Simulation summary

Calculations on HfO2 in the polar orthorhombic Pca2_1 structure with Ce replacing 12.5% of the cations, the dopants filling adjacent (001) cation planes of the polar phase in turn (no applied stress, Hf28Ce4O64 supercell, polarization reversed uniformly by way of the tetragonal phase) with DFT-LDA (remark: the same calculation in r2SCAN+rVV10 missed its lab check; real films switch at far lower fields) yield an Ec,int from the path's maximum slope, forward direction of 11.1 MV/cm and a homogeneous-switching coercive field from the path's steepest slope, backward of 11.1 MV/cm.
With DFT (r2SCAN), we obtain for wurtzite Ga0.75Sc0.25N with 8.33% In on the cation sublattice (fully relaxed, one Ga32Sc12In4N48 SQS, uniform switching through the layered hexagonal (P6_3/mmc) structure) (remark: the same calculation in r2SCAN+rVV10 missed its lab check; real films switch at far lower fields) an Ec,int from the path's maximum slope, forward direction of 25.3 MV/cm and a homogeneous-switching coercive field from the path's steepest slope, backward of 25.3 MV/cm.